DFT results

With r2SCAN meta-GGA, we obtain for the (001) surface of Pt2GaSi (P21/m) (12.5 Å film) a density of states N(E) averaged over approximately EF ± 0.2 eV of 0.300 states/eV per atom.

Calculations on FeCo7 (P-6m2) with HSE06 hybrid DFT yield a density of states N(E) averaged over approximately EF ± 0.2 eV of 0.385 states/eV per atom, a spin polarization near EF of -48.93 % and a largest local spin magnetic moment μ_spin of 3.034 μB.